{"formula": "Pd5Zn2Si (100)", "sg": "Pbam", "case": "13.4 Å thin film", "xc": "DFT-PBEsol", "electron work function [eV]": 4.57}
{"formula": "PbGaF5", "sg": "C2/c", "xc": "DFT-r2SCAN", "remark": "doubtful: it relaxed to a cell whose proportions differ from the given one's by over 8%", "calculated bandgap energy [eV]": 5.29}